crystal & space group & case & theory & remark & result \\
\hline
Mn substituting for Si at the coincidence interface of tetragonal MoSi2(110) with O-terminated α-quartz SiO2(0001) & - & most stable site, one solute atom per 1.59 nm², matched at 9:7 surface cells, rotated by 19°, SiO2 strained by 4.4% and 4% & r²SCAN & an idealized interface, with no sites tried inside the SiO2; the partner has distorted & smallest Mn-O spacing around the Mn solute 2.40 angstrom; smallest Mn-Si spacing around the Mn solute 2.52 angstrom; smallest Mn-Mo spacing around the Mn solute 2.69 angstrom; QTAIM charge of the Mn solute 0.67 e; Hirshfeld magnetic moment of the Mn solute 3.55 μB; Voronoi cell volume of the Mn solute 15.0 Å3 \\
the aqueous cleavage of the Si-Cl bond of Si(SiH3)3-Cl (a cluster model of silicon after a halogen's etch) by water & - & 4 further explicit waters, in pure water, associative path & r²SCAN-D4/SMD//B3LYP-D4 & this method missed its lab check & effective activation Gibbs energy at 25 °C (maximum rise above the lowest preceding minimum, reactants included) 31.9 kJ mol⁻¹; lg(k/s⁻¹) per bond from Eyring theory in pure H2O at 25 °C 7.2 \\
4H-SiC & P63mc & complex formed by carbon-site fluorine and silicon-site vanadium, 4H polytype, charge +3, spin 1/2, on the quasi-cubic site of C and the quasi-cubic site of Si, about C1 symmetry, nucleus: V with 4 C at 1.89 to 2.18 Å and 3 Si at 2.56 to 2.62 Å, part of the defect and with the most spin & HSE & not checked against measurements & eQV_zz/h (⁵¹V) -10.0 MHz; EFG asymmetry (Vxx − Vyy)/Vzz 0.74 \\
α-Al2O3 & R-3c & vacancy of O next to a vacancy of O, net spin 0 μB at charge +2 and 1 μB at charge +1 & DD-r²SCAN & - & ΔQ (+2/+1) 1.46 amu^½ Å; maximum ionic displacement between the +2 and +1 charge states 0.13 angstrom \\
Si3≡Si• dangling bond near the HfO2/Si(001) interface & - & 0.7 Å into the Si from interface 2, the lower (001) face of Si against HfO2, total charge 0, reaction: Si• + H2O → Si-OH + H & HISS + transition-state theory with a kT/h prefactor & one path at one site in one model; the bonds that change differ from those named; the released atom ends up bonded, not free; only one step of a longer route, starting from an intermediate; not checked against measurements & log10 kr (s⁻¹, ZPE-corrected, T = 125 °C) -9.3; log10 kr (s⁻¹, ZPE-corrected, T = 400 °C) 0.0 \\
H–Si(100)(2×1) with one Si–H bond per dimer atom & - & C atom (in C4H10O2Sb; bonded to 2 H, O and C; one of 2 alike) of the adsorbed product of the step Si-H* + Sb(OEt)3 → Si-Sb(OEt)2* + EtOH, coverage = 0.85/nm2 & PBEsol ΔSCF on r²SCAN+rVV10 geometries & its lab check passed, but had no case like this; the product may have lower forms; less sure, as electrons probably drifted into a level that the hole pulls down & C 1s binding energy (referenced to the vacuum level of the adsorbate-free surface, calibrated to one measured line) 290.60 eV \\
bare Al(111) & - & ordered monolayer of the phosphonic acid C10H6F17O3P (R-PO(OH)2 → RPO3H* + ½ H2, R = 1H,1H,2H,2H-perfluorodecyl), 2.42 molecules per nm², 1 per cell & r²SCAN+rVV10 on rev-vdW-DF2 geometries & not checked against measurements; a thicker slab binds a little more weakly & average reaction energy per adsorbate (uncoated surface and gas as reference, negative = favourable) -3.22 eV \\
N at the Σ7 (111) twist grain boundary in fcc Cu & - & one solute atom per 1.16 nm² & GGA-PBEsol & only its sign in r2SCAN was checked against measurements & solute-induced change in the work of separation per solute atom in the Rice-Wang model, lowest-energy site on either fracture surface (negative = embrittling) -0.06 eV \\
NH2/NH-terminated β-Si3N4(0001) (6.0 NH2 nm⁻², 6.0 NH nm⁻²) & - & band of the twist of NH2 bonded to Hf and Si (mixed with the rock of NH2 bonded to Hf and Si; the lower in wavenumber of 2 such; one mode per cell) at the reacting site before the step N-H* + N-Hf(NH2)3* → (N)2Hf(NH2)2* + NH3 (earlier: HfCl4 binds at N-H and loses Cl as HCl, then NH3 replaces the grafted group's Cl with NH2, releasing HCl (three times)), 1.5 nm² per periodic cell & rev-vdW-DF2 & not checked against measurements & IR intensity per cell with the field normal to the surface 4.5 km/mol \\
surface dissociation step SiCl2N(CH3)2* + * → SiClN(CH3)2* + Cl* on Si/Ti-terminated Ti5Si3(0001) & - & - & RPBE//rev-vdW-DF2 & the program warned about an electronic state; the barrier may be too low, as DFT didn't follow the whole path & activation barrier relative to the adsorbed reactant 0.84 eV \\
TiN & Fm-3m & interstitial carbon, C_N plus the kicked-out N atom, p_CH4 = p_H2 = 1 bar, competing compounds not considered & PBEsol on rescaled r²SCAN geometries & not checked against measurements & log₁₀ ceq (dissolved C atoms per host atom, T = 100 °C) -84.1; log₁₀ ceq (dissolved C atoms per host atom, T = 400 °C) -44.1; log₁₀ ceq (dissolved C atoms per host atom, T = 800 °C) -25.3 \\
a-Ga-Zn-O (cation ratio Ga:Zn = 1:2) & - & Zn atom (bonded to 4 O; 3.79 Å from the defect) at interstitial H (charge -1; as H on metal; nearest metals Zn at 1.6 Å, Zn at 1.6 Å, Ga at 3.0 Å, Zn at 3.5 Å and Zn at 3.6 Å) & HSE06 on r²SCAN geometries & such values missed their lab check; a learned potential made the glass; usually not the lowest form at this charge; includes a lasting rearrangement of the glass & electric quadrupole interaction constant C_Q(⁶⁷Zn) 23.2 MHz \\
α-cristobalite SiO2(101) with 4.9 single silanols per nm² & - & reaction O-Si(SiCl3)Cl(OH)* + H2O → O-Si(SiCl3)(OH)2* + HCl (co-reactant's ligand exchange; following O-H* + Si2Cl6 → O-Si(SiCl3)Cl2* + HCl and then O-Si(SiCl3)Cl2* + H2O → O-Si(SiCl3)Cl(OH)* + HCl; the grafted Si is bonded to one O of the surface; SiCl3 = trichlorosilyl), 1.63 nm² cell & transition-state theory on rev-vdW-DF2//r²SCAN+rVV10 & r2SCAN+rVV10 missed its lab check on barriers; a higher saddle may lie on the way; a lower path may exist & log10(r/s⁻¹) per free site from the gas at 1 Torr and 100 °C -4.7; log10(r/s⁻¹) per free site from the gas at 1 Torr and 200 °C -3.6; log10(r/s⁻¹) per free site from the gas at 1 Torr and 300 °C -2.8; log10(r/s⁻¹) per free site from the gas at 1 Torr and 400 °C -2.3; log10 of the first-order rate constant in s⁻¹ for barrier crossing from the adsorbed state at 100 °C -2.9; log10 of the first-order rate constant in s⁻¹ for barrier crossing from the adsorbed state at 200 °C 0.1 \\
aqueous conversion of [MoO2(C2HO4)(C2H2O4)(C2O4)]⁻ (octahedral, singlet, ligand bound by 4 carboxyl O, protonated at carboxyl O ×3) to [MoO2(C2HO4)3(H2O)]⁻ (octahedral, singlet, ligand bound by 3 carboxyl O, protonated at carboxyl O ×3) & - & balanced by liquid water; ligand, in any protonation state: oxalate & ωB97M-V/SMD//B3LYP-D4 with 12 explicit outer waters and a learned potential's vibrations & not checked against measurements; unsure by about 10 kJ/mol & standard free energy change ΔG° at 25 °C 10.0 kJ mol⁻¹ \\
a-In-Zn-O (cation ratio In:Zn = 5:1) & - & O atom (bonded to 4 In; 2.58 Å from the defect) at an O vacancy holding one H (charge +1; as H on metal; the missing O was bonded to 4 In; nearest metals In at 2.0 Å, In at 2.4 Å, In at 2.4 Å, In at 2.9 Å and In at 3.4 Å) & r²SCAN & not checked against measurements; a learned potential made the glass; without the cell's charged background, about 0.2 eV higher per unit of positive charge; with the core hole its sign may differ & initial-state O 1s core-level shift (CLS) from the mean O binding energy in the defect-free film 0.31 eV; defect-induced initial-state shift in the O 1s binding energy of the same atom 0.37 eV \\
a Si dangling bond (backed by three O) near the interface of nitrided SiO2 on Si0.75Ge0.25(110) strained to Si & - & 6.1 Å into the amorphous SiO2 from interface 1, total charge +1, reaction: Si-H + H on an anion → bare Si + H2 & HISS & one path at one site in one model; the same calculation in HSE06 missed its lab check & EIS relative to isolated DB⁰ + H2(g) + h⁺ at the Si0.75Ge0.25 VBM -0.96 eV; E_saddle w.r.t. isolated dangling bond (q = 0) + H2(g) + hole at the Si0.75Ge0.25 VB edge -0.34 eV; E_final − [E(isolated DB⁰) + E(H2, gas) + E(h⁺ at Si0.75Ge0.25 VBM)] -0.54 eV \\
HfI4 + CH3CH2OH → Hf(CH3CH2O)I3 + HI TS (protolysis, gas phase) & - & singlet pathway & ωB97X-D3(BJ) & - & length of the forming H–I bond 1.72 angstrom; Mayer bond index for the forming H-I bond 0.76 \\
flat-held layered hexagonal AlN containing P substituents on 2.08% of anion sites & - & fully relaxed Al48PN47 supercell & HSE06 on r²SCAN+rVV10 geometries & this method missed its lab check & theoretical band gap (counting any defect levels) 4.36 eV \\
vacant O site near the interface of Al-doped HfO2/SiO2 on Si(001) & - & 0.8 Å into the amorphous SiO2 from interface 2, the first interface of SiO2 with HfO2, total charge 0, reaction: Si-Si + a free H atom → Si• + H-Si, or a bridge of H & RPBE & one path at one site in one model; may include a change elsewhere in the stack; the start is hardly a minimum; not checked against measurements & EIS relative to neutral site + free H atom 0.24 eV \\
Y- and V-codoped o-HfO2 (Pca2₁), Y at 6.25% and V at 6.25% of the cation sublattice & - & cell and ions relaxed to zero stress, single Hf28Y2V2O64 SQS cell, single-domain state, 1 along the long axis, 3 along P measured from the fluorite phase & GGA-PBEsol & not checked against measurements & elastic constant C11 311 GPa; elastic constant C22 356 GPa; elastic constant C33 361 GPa; elastic constant C23 118 GPa; elastic constant C13 93 GPa; elastic constant C12 115 GPa \\
the reaction Si(CH3)3* → Si(CH3)2* + CH3* on Pt(111) & - & - & RPBE//rev-vdW-DF2 & not checked against measurements & energy change of the surface reaction, each species adsorbed on its own -0.48 eV \\
hexagonal La2O3 & - & fluorine-vacancy pair (F_{O}–V_{O}), charge -1, spin 1, on the O site with 6 La at a mean 2.73 Å and the O site with 4 La at a mean 2.39 Å, about Cs symmetry, nucleus: O with 4 La at 2.32 to 2.41 Å, 4.54 Å from the atom with the most spin, mean of 2 alike & DD-PBE0 on HSE06 geometries & - & isotropic ¹⁷O hyperfine constant A_iso -0.62 MHz; A_dip(¹⁷O) (A∥ = A_iso + 2A_dip) -1.93 MHz; ¹⁷O quadrupolar coupling constant CQ 0.90 MHz; ∫(ρ↑ − ρ↓) dV over the atom's Voronoi cell 0.043 electrons \\
a-In-Zn-O (cation ratio In:Zn = 1:2) & - & Zn atom (bonded to 4 O; 3.51 Å from the defect) at an O vacancy (charge +2; the missing O was bonded to 1 In and 3 Zn; nearest metals Zn at 2.5 Å, In at 2.8 Å, Zn at 2.9 Å, Zn at 3.0 Å and Zn at 3.1 Å) & r²SCAN & not checked against measurements; a learned potential made the glass; without the cell's charged background, about 0.2 eV higher per unit of positive charge; with the core hole its sign may differ & initial-state Zn 1s core-level shift (CLS) from the mean Zn binding energy in the defect-free film 0.01 eV; defect-induced initial-state shift in the Zn 1s binding energy of the same atom 0.23 eV \\
Cl transport along the Σ5 (001) twist grain boundary in fcc Ir & - & - & r²SCAN & this method missed its lab check & relative energy of substitutional Cl, referenced to the most stable Cl state there 0.32 eV; energy difference between the substitutional Cl–vacancy pair on Ir sites and the most stable state of Cl there 0.00 eV; E(Cl interstitial or interstitialcy) − E(most stable Cl state there) 2.15 eV \\
hydroxylated m-ZrO2 (001) surface, bridging OH density 7.5 nm⁻², following replacement of 7.5 OH nm⁻² by Br & - & removal of one surface atom as ZrBr4(g), 1.07 nm² slab cell & r²SCAN+rVV10 & not checked against measurements; an upper bound & lowest removal energy found among the sites, with any ligands supplied by the surface 4.49 eV \\
monoclinic HfO2 & - & nitrogen-nitrogen pair (N_{O}–N_{O}), most stable configuration of each charge state & r²SCAN & the spin is unsure; the supercell may bias an open shell's anisotropy; not checked against measurements & slope of defect formation energy vs. (001) biaxial tensile strain, charge state +2, Fermi level at VBM -54 meV/%; dE^f/dε under [100] uniaxial tension, charge state +2, EF = EV 11 meV/% \\
ReAl6 & Cmcm & Al excess of 0.2 at.% & PBEsol + dilute-defect thermodynamics & the same calculation in r2SCAN missed its lab check on diffusion in compounds; a lower path may exist; may depend on the cell's size & Q_eff for a-axis diffusion via divacancies at 300 °C, E_f + Em 4.59 eV \\
reaction Co(iPr-amd)2* → Co(iPr-amd)* + iPr-amd* on Co/Si-terminated CoSi(100) precovered with 5.1 Cl per nm² & - & 1.56 nm² cell, iPr-amd: N,N'-diisopropylacetamidinate & r²SCAN+rVV10//rev-vdW-DF2 & the same calculation in rev-vdW-DF2 missed its lab check on clean surfaces' barriers; the energy of spin polarization is rev-vdW-DF2's; includes a transfer of charge that depends on the cell, and is probably overstated; the surface itself rearranges; the layer rearranges into a higher form than its reference, and a lower one may exist; a lower path may have been missed; no saddle was found on the path; the slab's lower magnetic state isn't used; may be off by tenths of an eV, from the treatment of spin; may be bound too weakly, as this method favours another spin & activation energy along the proposed path, from the adsorbed reactant 1.52 eV \\
adsorbate-free Mo(110) & - & band of the rock of CH3 bonded to Al (mixed with the rock of CH3 bonded to Al and Mo; the higher in wavenumber of 2 such; one mode per cell) at the reacting site after the step AlHMe2 → AlMe2* + H*, 1.1 nm² per periodic cell & r²SCAN+rVV10 & such values missed their lab check in r2SCAN+rVV10; the product may have lower forms & harmonic frequency 682 cm⁻¹; harmonic frequency of the deuterated isotopologue (D replacing H) 535 cm⁻¹ \\
S vacancy near the interface of a-HfO2 on ML MoS2 & - & 1.5 Å into the monolayer MoS2 from interface 2, total charge 0, reaction: the S vacancy + H2 → 2 H on its cations & r²SCAN+rVV10 & one path at one site in one model; a lower spin state wasn't relaxed; not checked against measurements & forward energy barrier 0.69 eV; reverse energy barrier 0.94 eV \\
SiF3-NHBH2 + H2O + H3PO4 (aq), TS3 of Si-N hydrolysis, SiBN cluster model & - & 3 further explicit waters, etchant at 1 mol/L, associative path; at this point: H transfer & ωB97M-V/SMD//B3LYP-D4 & - & Si-N Wiberg bond order (bond to the leaving group) 0.55; IAO net charge q(Si) of the central atom 2.00 e; IAO partial charge of the leaving nitrogen atom -0.92 e \\
Ti & P63/mmc & isolated 1.78 nm thick (10-10) slab, thickness 14 atomic layers, two Ti-terminated surfaces, each cut 0.85 Å above the underlying layer, T = 300 K, I ∥ [1-210] & RPBE on rescaled r²SCAN geometries & not checked against measurements; functionals differ widely on its moments & ballistic conductance per unit width G/W 14.5 G₀/nm; Sharvin conductance per unit cross section GSh/A 0.623 ×10¹⁵ S/m²; ballistic conductance per unit area normalised by its bulk value 1.01; conductivity normalised by its bulk value at the same constant τ 0.848; percentage of ballistic conductance carried by majority-spin electrons 56 % \\